With DFT (PBEsol), we obtain for niobium cobalt gallium arsenide (Nb2Co2GaAs) (I-42d) an energy of formation of -0.52 eV per atom.

With HSE06 hybrid DFT, we obtain for neutral hydrogen at an interstitial site (H_i) in lanthanum titanium oxide (La3Ti4O12) (Amm2) (38-atom cell, from the pure elements) (remark: doubtful: it includes the strain energy of another functional's geometry) a defect formation energy of 0.75 eV.